| compound | space group | case | functional | remark | energy cost of the true interstitial over the most stable form, where it replaces a host atom on its site [eV] |
|---|---|---|---|---|---|
| Ti5Si3 | P6_3/mcm | migration of the Mo interstitial | optB86b-vdW on r2SCAN geometries | not checked against measurements; a lower, disordered structure isn't counted | 0.16 |